Relaxed structures from a DFT study of these cases:
- Fe on In's site with added H near the interface of amorphous HfO2 on amorphous In2O3
- Fe on In's site near the interface of amorphous HfO2 on amorphous In2O3

They can include metastable forms and reference structures, such as a clean host or a free molecule. Learned potentials proposed many of the starting structures, and made any amorphous part.

A periodic cell (FeHHf40In51O158, charge +3, net moment 1 μB), relaxed in r2SCAN:
251
Lattice="11 0 0 0 11 0 0 0 26.2338" pbc="T T T"
O 10.907 9.516 0.035
Hf 5.408 5.506 0.182
O 9.527 7.22 0.308
Hf 7.739 8.234 0.257
O 5.853 9.513 0.266
O 10.959 4.583 0.416
In 9.83 0.25 0.612
O 1.108 0.851 0.562
O 3.803 6.542 0.621
O 7.737 0.905 0.733
In 1.721 5.748 0.73
O 2.729 3.719 0.984
O 2.814 9.689 1.161
In 5.754 0.384 1.398
In 0.777 2.908 1.371
In 4.386 8.359 1.489
O 3.805 1.307 1.596
O 8.678 9.438 1.725
O 9.936 1.99 1.874
O 6.59 7.483 1.887
In 7.966 2.849 1.991
O 5.582 4.708 1.993
In 10.66 8.414 1.955
O 1.403 7.316 2.203
In 2.163 0.178 2.475
O 6.124 2.084 2.65
In 4.229 3.123 2.659
O 1.015 4.793 2.879
O 8.272 4.656 3.104
O 0.213 10.243 3.134
O 1.379 1.976 3.281
O 5.639 10.195 3.253
In 6.545 5.928 3.391
In 7.429 9.038 3.366
O 4.231 7.547 3.462
In 10.163 5.391 3.619
O 9.824 7.491 3.736
In 2.381 6.484 3.827
In 10.334 1.4 3.892
O 8.294 1.888 4.069
O 3.515 4.519 4.152
In 6.368 0.911 4.548
O 2.692 10.565 4.53
O 4.352 1.972 4.634
In 1.597 3.612 4.628
O 7.024 7.494 4.724
O 10.439 3.455 4.783
In 4.239 9.067 4.92
O 7.859 10.285 5.018
In 0.815 9.616 5.084
O 6.411 4.898 5.3
In 8.29 3.573 5.374
O 2.252 8.067 5.383
O 1.285 5.596 5.547
O 10.735 0.489 5.724
O 9.178 5.52 5.714
In 8.925 7.567 5.708
In 4.78 3.671 5.788
In 3.214 0.881 6.138
O 6.733 2.352 6.192
O 5.106 10.688 6.218
O 1.851 2.574 6.44
O 10.359 8.898 6.515
In 9.01 10.608 6.67
In 6.083 6.342 6.827
O 4.65 7.931 6.757
In 10.773 4.875 6.938
In 2.634 6.69 7.016
O 4.24 5.213 7.18
O 7.473 7.913 7.383
In 0.348 1.589 7.542
O 4.232 2.333 7.478
O 9.662 3.075 7.455
O 1.917 10.888 7.635
In 6.043 1.395 7.872
In 5.748 9.375 7.9
O 1.569 4.988 8.119
O 10.232 6.475 8.216
O 7.444 10.789 8.161
O 10.173 0.067 8.42
In 2.965 3.582 8.525
O 7.271 5.291 8.562
In 0.44 9.235 8.571
O 1.816 7.66 8.677
In 8.461 7.068 9.021
O 4.756 10.99 9.062
In 8.66 3.448 9.315
O 1.489 2.175 9.376
O 5.602 7.954 9.539
In 2.663 0.362 9.63
O 6.639 2.474 9.572
In 0.721 5.987 9.735
O 9.603 8.792 9.707
In 8.72 10.806 9.992
O 4.029 4.29 10.141
O 10.322 4.407 10.059
In 6.006 4.6 10.092
H 3.057 7.481 10.069
O 1.342 9.983 10.43
O 9.304 1.82 10.643
In 5.58 0.79 10.864
O 6.697 9.855 10.916
O 3.255 7.399 11.026
In 0.315 2.867 11.095
O 7.783 7.394 11.089
Fe 6.133 8.076 11.12
O 3.617 1.206 11.326
O 7.681 4.314 11.354
O 1.612 4.712 11.48
O 5.668 6.226 11.546
O 0.391 7.123 11.453
In 9.674 8.28 11.821
In 3.607 5.44 11.907
In 1.871 8.657 11.934
O 9.033 10.279 12.04
O 6.772 1.14 12.443
In 8.269 2.622 12.442
O 0.95 1.585 12.763
In 7.479 5.863 12.776
O 5.856 8.527 12.841
O 10.193 3.669 12.88
In 0.141 5.505 12.915
In 3.026 2.292 13.036
O 4.47 3.789 13.093
O 9.32 6.78 13.295
O 0.203 9.007 13.303
In 7.196 10.232 13.265
O 3.201 9.186 13.443
In 10.383 10.916 13.491
O 3.516 6.31 13.856
O 9.262 1.579 14.031
O 7.256 3.498 14.217
O 1.599 3.941 14.163
O 6.268 6.049 14.453
O 3.697 1.046 14.575
Hf 0.135 2.651 14.589
Hf 4.46 8.031 14.575
O 8.869 9.428 14.614
O 0.594 6.344 14.803
In 2.279 10.47 14.805
Hf 5.407 4.157 14.863
O 6.932 0.337 15.119
O 0.527 0.545 15.173
Hf 10.427 8.015 15.179
Hf 2.369 5.509 15.447
O 6.294 8.495 15.369
Hf 7.993 2.17 15.662
O 9.696 3.6 15.685
O 1.22 8.833 15.699
O 3.583 3.887 15.866
O 3.881 9.721 16.048
O 9.02 6.471 16.115
Hf 4.943 0.61 16.202
O 3.45 7.161 16.224
O 5.924 2.556 16.256
Hf 7.045 6.844 16.367
Hf 8.076 10.025 16.496
O 9.197 0.755 16.61
O 0.954 2.495 16.567
O 5.746 5.269 16.689
O 9.893 9.002 16.936
Hf 9.353 4.765 17.284
Hf 2.386 8.541 17.343
Hf 0.156 0.852 17.429
O 1.811 5.094 17.353
O 8.066 3.207 17.512
O 6.309 10.809 17.48
O 3.625 1.137 17.582
Hf 2.602 3.153 17.641
O 7.362 8.383 17.598
O 1.413 10.344 17.937
Hf 6.295 3.98 18.07
O 0.808 7.473 18.1
O 7.64 5.64 18.257
O 4.436 3.413 18.534
O 10.63 4.501 18.737
O 8.557 10.219 18.809
O 1.511 1.691 18.933
O 10.081 1.584 19.022
Hf 10.197 8.637 18.975
Hf 6.572 9.68 19.122
O 3.232 9.035 19.173
Hf 1.27 5.837 19.342
Hf 2.939 0.147 19.392
O 5.827 7.881 19.527
O 2.15 3.903 19.604
O 3.204 6.263 19.615
O 9.037 7.309 19.841
O 4.978 10.764 19.883
Hf 0.235 2.965 20.121
O 6.132 4.505 20.101
Hf 7.144 6.441 20.254
Hf 8.954 0.579 20.409
O 10.569 10.016 20.366
Hf 4.103 3.673 20.509
O 7.219 1.813 20.557
O 0.474 7.538 20.591
Hf 4.042 7.665 20.599
O 3.666 1.709 20.78
O 7.205 10.253 21.04
O 0.319 4.971 21.142
O 2.006 10.717 21.212
O 9.591 2.502 21.317
O 8.466 5.162 21.271
Hf 5.646 0.788 21.526
O 5.484 6.641 21.629
Hf 7.488 3.495 21.812
Hf 0.891 9.136 21.835
Hf 9.899 6.579 21.851
O 1.105 2.494 21.958
O 3.213 4.723 21.955
O 7.831 7.595 21.996
O 5.396 2.867 22.123
O 2.769 8.024 22.121
O 9.284 0.16 22.369
O 10.022 8.557 22.679
O 4.283 10.925 22.719
Hf 2.502 1.081 22.803
Hf 8.047 9.579 22.894
Hf 1.323 4.47 22.995
O 6.519 4.768 23.226
O 0.574 6.46 23.226
Hf 10.246 1.784 23.26
O 6.791 0.313 23.5
O 8.228 2.761 23.485
Hf 6.608 6.772 23.468
Hf 4.464 4.393 23.567
O 0.818 0.553 23.722
O 6.192 8.807 23.665
O 3.014 2.822 23.797
O 9.099 6.314 23.914
O 1.183 9.004 23.902
O 10.764 3.663 23.978
Hf 2.66 7.298 24.106
O 4.676 6.372 24.185
O 2.531 5.235 24.44
Hf 5.052 10.304 24.532
Hf 10.471 7.886 24.733
O 3.141 0.427 24.847
O 8.599 9.064 24.828
O 9.384 1.126 25.005
O 3.562 8.91 24.963
Hf 7.447 1.771 25.08
In 9.405 4.726 25.29
O 4.971 3.835 25.465
O 5.498 1.125 25.571
O 6.887 6.602 25.581
O 1.27 7.318 25.646
Hf 1.825 10.094 25.61
In 3.536 2.236 25.864
O 7.875 3.569 26.153

A periodic cell (FeHHf40In51O158, charge +4, net moment 2 μB), relaxed in r2SCAN:
251
Lattice="11 0 0 0 11 0 0 0 26.2338" pbc="T T T"
O 10.887 9.486 0.041
Hf 5.445 5.46 0.212
Hf 7.723 8.194 0.239
O 9.514 7.203 0.337
O 5.832 9.5 0.273
O 1.108 0.789 0.549
O 10.933 4.543 0.473
In 9.768 0.195 0.591
In 1.783 5.634 0.589
O 3.821 6.478 0.642
O 7.712 0.891 0.718
O 2.7 3.653 0.985
In 0.751 2.791 1.238
O 2.714 9.569 1.222
In 5.758 0.363 1.401
In 4.391 8.327 1.448
O 3.803 1.258 1.598
O 8.646 9.438 1.713
O 9.914 1.936 1.839
O 6.564 7.449 1.855
In 10.621 8.439 1.943
In 7.959 2.853 1.991
O 5.58 4.666 2.023
O 1.447 7.317 2.163
In 2.156 0.174 2.473
O 6.13 2.057 2.644
In 4.222 3.083 2.673
O 1.095 5.137 2.858
O 8.273 4.696 3.03
O 0.226 10.248 3.136
O 1.391 2.06 3.211
O 5.633 10.204 3.277
In 6.551 5.923 3.389
In 7.413 9.057 3.358
O 4.249 7.582 3.455
In 10.136 5.418 3.564
O 9.889 7.519 3.722
In 10.344 1.428 3.858
In 2.469 6.517 3.892
O 8.311 1.957 4.076
O 3.524 4.523 4.152
O 2.705 10.619 4.526
In 6.398 0.944 4.558
O 4.386 2.006 4.643
O 10.479 3.51 4.622
In 1.601 3.667 4.617
O 7.072 7.499 4.678
In 4.267 9.126 4.902
O 7.888 10.326 4.994
In 0.843 9.673 5.105
O 6.453 4.926 5.317
In 8.347 3.595 5.429
O 2.276 8.112 5.386
O 1.343 5.622 5.59
O 10.726 0.544 5.702
O 9.242 5.548 5.677
In 8.964 7.595 5.686
In 4.811 3.714 5.798
In 3.246 0.925 6.145
O 6.772 2.372 6.207
O 5.143 10.734 6.22
O 1.866 2.62 6.418
O 10.396 8.936 6.51
O 4.676 7.977 6.719
In 9.013 10.625 6.669
In 6.118 6.396 6.837
In 10.796 5.009 6.986
In 2.69 6.753 7.053
O 4.279 5.261 7.196
O 7.552 7.965 7.286
O 9.687 3.175 7.408
In 0.361 1.643 7.51
O 4.252 2.389 7.472
O 1.932 10.925 7.597
In 6.065 1.439 7.886
In 5.776 9.414 7.899
O 1.59 5.061 8.149
O 7.476 10.825 8.216
O 10.173 6.559 8.294
O 10.207 0.116 8.386
In 2.957 3.615 8.517
O 7.313 5.302 8.547
In 0.432 9.242 8.56
O 1.864 7.719 8.715
O 4.761 0.058 9.039
In 8.335 7.188 9.075
In 8.673 3.558 9.301
O 5.882 7.843 9.338
O 1.483 2.212 9.353
In 2.657 0.389 9.601
O 6.648 2.543 9.572
In 0.722 6.058 9.749
O 9.595 8.86 9.716
H 3.68 8.085 9.992
In 8.819 10.917 9.986
O 10.356 4.452 10.077
In 5.996 4.657 10.05
O 4.026 4.273 10.154
O 1.308 10.04 10.404
O 9.31 1.911 10.624
In 5.534 0.894 10.856
O 3.894 8.314 10.914
O 6.372 9.812 10.961
In 0.317 2.881 11.099
O 7.688 7.5 11.147
Fe 5.846 8.126 11.082
O 3.571 1.224 11.323
O 7.628 4.417 11.395
O 1.633 4.782 11.478
O 5.502 6.257 11.488
O 0.552 7.216 11.472
In 9.701 8.302 11.797
In 1.959 8.77 11.897
In 3.621 5.282 11.997
O 8.934 10.274 12.005
O 6.823 1.121 12.366
In 8.245 2.699 12.449
In 7.413 6.051 12.746
O 0.933 1.595 12.751
O 10.199 3.69 12.875
In 0.157 5.524 12.917
O 5.862 8.429 12.937
In 2.989 2.229 13.087
O 4.477 3.692 13.129
In 7.105 10.185 13.231
O 9.371 6.8 13.258
O 0.206 9.052 13.282
O 3.192 9.163 13.488
In 10.259 10.872 13.549
O 3.493 6.298 13.837
O 9.241 1.593 14.011
O 7.223 3.407 14.248
O 1.609 3.916 14.151
O 6.265 5.997 14.467
O 3.671 0.986 14.6
Hf 0.122 2.635 14.575
Hf 4.482 8.008 14.601
O 8.83 9.386 14.588
O 0.581 6.303 14.826
In 2.228 10.427 14.831
Hf 5.421 4.103 14.897
O 6.89 0.283 15.098
O 0.49 0.528 15.164
Hf 10.408 7.975 15.164
Hf 2.363 5.476 15.465
O 6.274 8.446 15.492
Hf 7.977 2.11 15.677
O 9.683 3.555 15.69
O 1.196 8.78 15.698
O 3.574 3.851 15.879
O 9.003 6.428 16.11
O 3.851 9.681 16.069
Hf 4.922 0.558 16.215
O 3.436 7.113 16.234
O 5.913 2.5 16.299
Hf 7.034 6.803 16.421
Hf 8.035 9.948 16.483
O 9.171 0.682 16.591
O 0.949 2.463 16.56
O 5.746 5.212 16.711
O 9.877 8.967 16.913
Hf 9.347 4.721 17.282
Hf 2.366 8.502 17.34
Hf 0.134 0.823 17.416
O 1.795 5.058 17.364
O 8.065 3.16 17.521
O 6.291 10.735 17.479
O 3.617 1.108 17.601
Hf 2.59 3.117 17.649
O 7.437 8.316 17.677
O 1.408 10.324 17.908
Hf 6.292 3.921 18.093
O 0.781 7.442 18.109
O 7.638 5.587 18.28
O 4.42 3.389 18.553
O 10.618 4.465 18.749
O 8.547 10.201 18.818
O 1.492 1.658 18.936
O 10.062 1.554 19.017
Hf 10.151 8.597 18.957
Hf 6.57 9.636 19.131
O 3.193 8.998 19.182
Hf 1.247 5.806 19.349
Hf 2.92 0.115 19.387
O 5.806 7.839 19.522
O 2.13 3.869 19.623
O 3.189 6.212 19.633
O 9.04 7.254 19.872
O 4.959 10.721 19.884
Hf 0.219 2.931 20.121
O 6.12 4.469 20.121
Hf 7.136 6.405 20.251
O 10.558 9.969 20.35
Hf 8.942 0.549 20.407
Hf 4.076 3.658 20.52
O 7.203 1.785 20.561
O 0.47 7.493 20.601
Hf 4.022 7.634 20.588
O 3.656 1.684 20.782
O 7.188 10.224 21.05
O 0.296 4.932 21.164
O 1.985 10.696 21.219
O 9.58 2.468 21.321
O 8.444 5.132 21.295
Hf 5.622 0.761 21.512
O 5.468 6.607 21.624
Hf 7.467 3.467 21.818
Hf 0.873 9.102 21.819
Hf 9.895 6.541 21.851
O 1.089 2.463 21.975
O 3.193 4.704 21.997
O 7.815 7.567 22.009
O 5.376 2.841 22.139
O 2.767 8.009 22.123
O 9.284 0.122 22.369
O 10.015 8.519 22.682
O 4.272 10.9 22.725
Hf 2.484 1.045 22.806
Hf 8.04 9.547 22.895
Hf 1.311 4.435 23.01
O 0.599 6.434 23.231
Hf 10.24 1.753 23.256
O 6.502 4.733 23.253
Hf 6.559 6.748 23.446
O 6.785 0.285 23.514
O 8.231 2.749 23.493
Hf 4.46 4.349 23.585
O 0.809 0.525 23.744
O 6.182 8.781 23.683
O 3.007 2.783 23.815
O 9.136 6.279 23.935
O 1.169 8.972 23.902
O 10.775 3.618 24.022
Hf 2.646 7.267 24.086
O 4.633 6.343 24.161
O 2.487 5.195 24.516
Hf 5.041 10.281 24.528
Hf 10.462 7.847 24.73
O 8.602 9.039 24.832
O 3.132 0.373 24.866
O 9.369 1.107 25.004
O 3.548 8.865 24.989
Hf 7.429 1.747 25.066
In 9.392 4.681 25.294
O 4.957 3.811 25.493
O 5.481 1.104 25.568
O 6.876 6.576 25.557
Hf 1.809 10.038 25.603
O 1.265 7.302 25.665
In 3.549 2.188 25.861
O 7.842 3.562 26.157

A periodic cell (FeHHf40In51O158, charge +3, net moment 3 μB), relaxed in r2SCAN:
251
Lattice="11 0 0 0 11 0 0 0 26.2338" pbc="T T T"
O 10.908 9.515 0.034
Hf 5.384 5.502 0.165
O 9.524 7.222 0.318
Hf 7.74 8.224 0.259
O 5.841 9.516 0.271
O 10.94 4.582 0.428
In 9.82 0.244 0.613
O 1.108 0.86 0.555
O 3.782 6.542 0.611
O 7.729 0.904 0.735
In 1.703 5.749 0.758
O 2.722 3.724 0.984
O 2.801 9.707 1.149
In 5.748 0.391 1.4
In 0.774 2.903 1.359
In 4.361 8.363 1.462
O 3.804 1.319 1.598
O 8.683 9.454 1.717
O 9.934 1.988 1.865
O 6.592 7.505 1.887
In 7.964 2.853 1.981
O 5.569 4.725 1.986
In 10.667 8.438 1.955
O 1.409 7.345 2.207
In 2.161 0.195 2.467
O 6.121 2.099 2.641
In 4.225 3.139 2.662
O 1.018 4.827 2.878
O 8.263 4.665 3.101
O 0.222 10.266 3.146
O 1.383 2.002 3.279
O 5.65 10.224 3.273
In 6.536 5.948 3.376
O 4.226 7.577 3.445
In 7.433 9.058 3.358
In 10.156 5.411 3.595
O 9.816 7.51 3.715
In 2.381 6.521 3.837
In 10.335 1.416 3.885
O 8.296 1.909 4.054
O 3.511 4.548 4.155
O 2.719 10.606 4.528
In 6.386 0.941 4.551
O 4.375 2.013 4.639
In 1.588 3.646 4.628
O 7.02 7.511 4.703
O 10.435 3.472 4.766
In 4.264 9.106 4.896
O 7.889 10.301 5.018
In 0.847 9.67 5.101
In 8.295 3.612 5.346
O 6.416 4.933 5.299
O 2.266 8.106 5.387
O 1.29 5.634 5.557
O 10.737 0.53 5.728
O 9.192 5.556 5.689
In 8.942 7.606 5.683
In 4.784 3.723 5.789
In 3.25 0.922 6.14
O 6.774 2.381 6.192
O 5.151 10.741 6.22
O 1.882 2.623 6.444
O 10.399 8.925 6.517
O 4.664 7.988 6.727
In 9.023 10.619 6.679
In 6.104 6.411 6.804
In 10.76 4.967 6.95
In 2.655 6.741 7.024
O 4.257 5.27 7.193
O 7.538 7.974 7.297
In 0.358 1.649 7.523
O 4.263 2.393 7.474
O 9.71 3.151 7.498
O 1.943 10.928 7.611
In 6.078 1.45 7.875
In 5.778 9.423 7.889
O 1.559 5.044 8.126
O 7.484 10.832 8.224
O 10.151 6.513 8.287
O 10.219 0.106 8.402
In 2.948 3.617 8.498
O 7.3 5.302 8.548
In 0.445 9.248 8.555
O 1.85 7.704 8.706
O 4.77 0.066 9.04
In 8.333 7.177 9.067
In 8.682 3.576 9.331
O 5.869 7.858 9.342
O 1.486 2.214 9.37
In 2.666 0.394 9.607
O 6.649 2.538 9.579
In 0.706 6.051 9.727
O 9.602 8.847 9.711
In 5.987 4.65 10.039
H 3.679 8.082 9.991
In 8.827 10.917 9.987
O 4.018 4.262 10.146
O 10.331 4.489 10.177
O 1.319 10.036 10.408
O 9.318 1.91 10.641
In 5.543 0.905 10.851
O 3.89 8.311 10.913
O 6.366 9.814 10.977
In 0.323 2.876 11.109
O 7.682 7.499 11.138
Fe 5.842 8.125 11.078
O 3.578 1.218 11.335
O 7.61 4.407 11.403
O 1.639 4.768 11.484
O 5.496 6.251 11.478
O 0.557 7.208 11.461
In 9.703 8.292 11.786
In 1.961 8.759 11.896
In 3.622 5.268 11.993
O 8.939 10.264 12.002
O 6.827 1.118 12.37
In 8.249 2.694 12.458
In 7.4 6.056 12.737
O 0.929 1.574 12.755
O 10.202 3.675 12.9
In 0.142 5.516 12.888
O 5.867 8.413 12.941
In 2.988 2.222 13.095
O 4.486 3.682 13.128
O 9.365 6.793 13.246
In 7.105 10.176 13.225
O 0.207 9.039 13.28
O 3.193 9.15 13.49
In 10.268 10.864 13.54
O 3.497 6.286 13.832
O 9.242 1.576 14.016
O 1.626 3.883 14.151
O 7.231 3.397 14.256
O 6.266 5.987 14.465
O 3.671 0.972 14.603
Hf 0.126 2.62 14.579
Hf 4.487 7.994 14.6
O 8.835 9.374 14.585
O 0.582 6.285 14.803
In 2.231 10.41 14.837
Hf 5.426 4.092 14.897
O 6.893 0.269 15.097
O 0.491 0.509 15.167
Hf 10.413 7.963 15.158
Hf 2.362 5.462 15.453
O 6.277 8.433 15.494
Hf 7.981 2.095 15.681
O 9.688 3.538 15.698
O 1.204 8.756 15.698
O 3.582 3.844 15.876
O 9.008 6.417 16.104
O 3.856 9.665 16.071
Hf 4.926 0.545 16.217
O 3.439 7.096 16.231
O 5.916 2.485 16.297
Hf 7.04 6.792 16.421
Hf 8.04 9.935 16.481
O 9.175 0.669 16.592
O 0.956 2.446 16.56
O 5.752 5.201 16.709
O 9.882 8.953 16.908
Hf 9.348 4.711 17.283
O 1.79 5.045 17.349
Hf 2.374 8.483 17.347
Hf 0.14 0.808 17.418
O 8.068 3.148 17.524
O 6.297 10.724 17.478
O 3.621 1.093 17.6
Hf 2.594 3.107 17.645
O 7.441 8.305 17.675
O 1.414 10.308 17.903
Hf 6.299 3.914 18.095
O 0.782 7.43 18.103
O 7.642 5.58 18.277
O 4.428 3.373 18.542
O 10.621 4.456 18.741
O 8.553 10.192 18.812
O 1.498 1.644 18.935
O 10.067 1.549 19.011
Hf 10.156 8.59 18.958
Hf 6.576 9.627 19.133
O 3.197 8.991 19.186
Hf 1.251 5.797 19.345
Hf 2.926 0.101 19.393
O 5.806 7.832 19.522
O 2.139 3.86 19.605
O 3.187 6.226 19.605
O 9.036 7.254 19.864
O 4.968 10.711 19.884
Hf 0.227 2.923 20.119
O 6.12 4.466 20.116
Hf 7.134 6.402 20.262
O 10.565 9.966 20.343
Hf 8.949 0.545 20.404
O 7.209 1.78 20.549
Hf 4.09 3.63 20.512
O 0.468 7.489 20.593
Hf 4.026 7.62 20.6
O 3.659 1.666 20.78
O 7.2 10.222 21.043
O 0.309 4.931 21.145
O 1.988 10.687 21.221
O 9.584 2.465 21.313
O 8.452 5.125 21.285
Hf 5.636 0.75 21.52
O 5.474 6.609 21.638
Hf 7.475 3.46 21.815
Hf 0.88 9.093 21.822
O 3.205 4.697 21.948
Hf 9.891 6.543 21.852
O 1.094 2.454 21.962
O 7.818 7.568 21.997
O 5.386 2.83 22.127
O 2.76 7.986 22.127
O 9.294 0.123 22.363
O 10.015 8.524 22.674
O 4.277 10.891 22.718
Hf 2.499 1.052 22.805
Hf 8.044 9.551 22.896
Hf 1.318 4.441 22.996
O 6.511 4.738 23.232
O 0.559 6.426 23.231
Hf 10.244 1.753 23.259
O 6.787 0.288 23.497
O 8.232 2.737 23.484
Hf 6.608 6.744 23.475
Hf 4.456 4.373 23.562
O 6.192 8.781 23.678
O 0.823 0.535 23.757
O 3.001 2.804 23.793
O 9.082 6.294 23.921
O 1.172 8.98 23.897
O 10.765 3.63 23.986
Hf 2.651 7.278 24.115
O 4.677 6.349 24.2
O 2.532 5.215 24.428
Hf 5.052 10.288 24.535
Hf 10.464 7.866 24.734
O 3.151 0.419 24.844
O 8.602 9.051 24.827
O 9.374 1.097 25
O 3.55 8.898 24.967
Hf 7.44 1.753 25.077
In 9.403 4.699 25.28
O 4.96 3.819 25.463
O 5.495 1.114 25.567
O 6.881 6.589 25.59
O 1.255 7.291 25.646
Hf 1.811 10.102 25.588
In 3.527 2.23 25.864
O 7.872 3.553 26.144

A periodic cell (FeHHf40In51O158, charge +3, net moment 5 μB), relaxed in r2SCAN:
251
Lattice="11 0 0 0 11 0 0 0 26.2338" pbc="T T T"
O 10.904 9.515 0.03
Hf 5.406 5.514 0.194
O 9.524 7.217 0.308
Hf 7.736 8.226 0.263
O 5.851 9.516 0.256
O 10.961 4.586 0.417
In 9.827 0.251 0.61
O 1.11 0.854 0.55
O 3.797 6.551 0.611
O 7.737 0.905 0.728
In 1.718 5.758 0.76
O 2.732 3.726 0.981
O 2.821 9.705 1.149
In 5.757 0.389 1.395
In 0.784 2.907 1.356
In 4.382 8.364 1.49
O 3.81 1.315 1.592
O 8.682 9.443 1.716
O 9.938 1.996 1.857
O 6.573 7.481 1.867
In 7.969 2.867 1.994
O 5.577 4.72 2.003
In 10.67 8.433 1.963
O 1.424 7.356 2.201
In 2.171 0.19 2.472
O 6.128 2.094 2.633
In 4.231 3.131 2.663
O 1.026 4.837 2.872
O 8.272 4.688 3.073
O 0.224 10.266 3.128
O 5.654 10.21 3.25
O 1.392 2.001 3.265
In 6.544 5.942 3.402
In 7.444 9.059 3.364
O 4.233 7.563 3.463
In 10.158 5.409 3.604
O 9.835 7.514 3.732
In 2.38 6.518 3.838
In 10.338 1.422 3.876
O 8.299 1.928 4.055
O 3.523 4.534 4.154
In 6.389 0.933 4.543
O 2.718 10.59 4.519
O 4.386 1.989 4.633
In 1.597 3.644 4.619
O 7.039 7.519 4.696
O 10.448 3.469 4.751
In 4.262 9.082 4.924
O 7.881 10.323 5.008
In 0.836 9.66 5.089
O 6.431 4.922 5.324
In 8.317 3.586 5.401
O 2.259 8.102 5.389
O 1.298 5.626 5.55
O 10.736 0.523 5.707
O 9.201 5.543 5.683
In 8.933 7.587 5.711
In 4.795 3.696 5.788
In 3.248 0.902 6.134
O 6.767 2.352 6.198
O 5.136 10.697 6.23
O 1.888 2.609 6.42
O 10.381 8.929 6.507
O 4.656 7.935 6.742
In 9.014 10.624 6.674
In 10.771 4.956 6.949
In 6.094 6.354 6.88
In 2.656 6.727 7.021
O 4.238 5.224 7.192
O 7.512 7.934 7.332
O 9.671 3.141 7.442
In 0.366 1.653 7.498
O 4.257 2.361 7.475
O 1.934 10.916 7.598
In 6.065 1.404 7.874
In 5.75 9.371 7.936
O 1.563 5.029 8.121
O 7.474 10.799 8.23
O 10.166 6.516 8.25
O 10.217 0.135 8.372
In 2.979 3.627 8.502
In 0.449 9.259 8.538
O 7.283 5.282 8.557
O 1.827 7.687 8.688
O 4.759 0.032 9.047
In 8.376 7.152 9.079
O 1.496 2.22 9.347
In 8.668 3.533 9.309
O 5.764 7.871 9.432
In 2.667 0.409 9.591
O 6.646 2.506 9.571
In 0.694 6.033 9.722
O 9.625 8.882 9.682
In 8.85 10.904 9.967
O 4.025 4.322 10.138
O 10.342 4.44 10.089
In 6.006 4.624 10.091
H 3.184 7.542 10.093
O 1.341 10.037 10.389
O 9.338 1.885 10.633
In 5.552 0.875 10.848
In 0.338 2.89 11.091
O 7.878 7.377 11.125
O 3.39 7.518 11.052
O 6.322 9.816 11.088
Fe 5.877 8.074 11.17
O 3.588 1.253 11.307
O 7.676 4.349 11.372
O 0.425 7.16 11.449
O 1.628 4.757 11.496
O 5.631 6.211 11.57
In 9.667 8.29 11.795
In 3.607 5.445 11.921
In 1.861 8.71 11.879
O 8.945 10.284 12.003
O 6.796 1.159 12.393
In 8.273 2.654 12.436
In 7.53 5.986 12.721
O 0.952 1.61 12.756
O 10.198 3.691 12.896
In 0.159 5.524 12.918
In 3.008 2.297 13.04
O 4.465 3.779 13.097
O 5.893 8.416 13.097
In 7.106 10.217 13.198
O 0.204 9.044 13.277
O 9.405 6.823 13.378
O 3.158 9.168 13.437
In 10.273 10.869 13.542
O 3.584 6.299 13.896
O 9.255 1.582 14.02
O 7.228 3.377 14.231
O 1.612 3.935 14.171
O 6.436 5.935 14.485
O 3.681 1.022 14.563
Hf 0.139 2.64 14.566
Hf 4.408 8.059 14.582
O 8.86 9.41 14.602
Hf 5.428 4.108 14.848
O 0.654 6.344 14.807
In 2.237 10.464 14.78
O 6.914 0.276 15.095
O 0.501 0.543 15.165
Hf 10.415 7.959 15.152
Hf 2.396 5.48 15.469
O 6.325 8.406 15.528
Hf 7.982 2.118 15.664
O 9.686 3.537 15.702
O 1.186 8.843 15.705
O 3.59 3.842 15.877
O 3.875 9.699 16.014
O 9.069 6.378 16.145
Hf 4.922 0.597 16.193
O 5.912 2.507 16.27
O 3.423 7.146 16.259
Hf 7.087 6.674 16.357
Hf 8.079 9.995 16.476
O 9.201 0.696 16.602
O 0.964 2.483 16.561
O 5.718 5.198 16.695
O 9.825 8.889 16.933
Hf 9.369 4.684 17.305
Hf 2.359 8.527 17.34
Hf 0.156 0.848 17.42
O 1.813 5.062 17.364
O 8.055 3.146 17.527
O 7.225 8.353 17.507
O 6.302 10.801 17.467
O 3.593 1.086 17.575
Hf 2.603 3.128 17.641
O 1.355 10.314 17.968
Hf 6.286 3.918 18.082
O 0.814 7.444 18.108
O 7.63 5.594 18.241
O 4.438 3.34 18.553
O 10.645 4.462 18.758
O 8.523 10.146 18.787
O 1.506 1.674 18.937
O 10.071 1.556 19.013
Hf 10.206 8.61 18.972
Hf 6.524 9.692 19.126
O 3.234 9.03 19.162
Hf 2.921 0.132 19.405
Hf 1.276 5.81 19.351
O 5.834 7.88 19.531
O 2.156 3.881 19.613
O 3.206 6.251 19.619
O 9.001 7.302 19.795
O 4.965 10.771 19.891
Hf 0.237 2.937 20.131
O 6.122 4.486 20.102
Hf 7.132 6.423 20.262
Hf 8.947 0.547 20.4
O 10.54 9.998 20.37
O 7.212 1.798 20.546
Hf 4.097 3.646 20.521
O 0.45 7.518 20.59
Hf 4.037 7.656 20.6
O 3.643 1.69 20.806
O 7.197 10.242 21.031
O 0.322 4.95 21.149
O 1.985 10.7 21.217
O 9.586 2.473 21.308
O 8.471 5.142 21.253
Hf 5.647 0.779 21.55
O 5.477 6.636 21.623
Hf 7.488 3.478 21.804
Hf 0.877 9.119 21.841
Hf 9.895 6.558 21.859
O 1.099 2.476 21.968
O 3.212 4.709 21.956
O 7.831 7.571 21.989
O 5.397 2.846 22.13
O 2.754 8.006 22.114
O 9.273 0.146 22.364
O 10.013 8.541 22.68
O 4.272 10.899 22.716
Hf 2.503 1.067 22.81
Hf 8.041 9.564 22.892
Hf 1.322 4.454 23.002
O 6.515 4.763 23.205
O 0.562 6.444 23.227
Hf 10.242 1.769 23.259
O 6.78 0.305 23.487
O 8.226 2.75 23.477
Hf 6.607 6.762 23.474
Hf 4.462 4.391 23.573
O 6.186 8.799 23.649
O 0.814 0.538 23.729
O 3.01 2.816 23.799
O 9.092 6.3 23.91
O 1.176 8.991 23.901
O 10.76 3.647 23.981
Hf 2.654 7.29 24.111
O 4.676 6.371 24.18
O 2.535 5.228 24.432
Hf 5.049 10.293 24.535
Hf 10.466 7.878 24.739
O 3.146 0.427 24.844
O 8.589 9.051 24.822
O 9.377 1.112 24.997
O 3.555 8.906 24.956
Hf 7.444 1.772 25.083
In 9.41 4.722 25.294
O 4.976 3.841 25.469
O 5.498 1.124 25.562
O 6.888 6.594 25.574
O 1.263 7.302 25.645
Hf 1.82 10.101 25.605
In 3.542 2.238 25.866
O 7.878 3.564 26.145
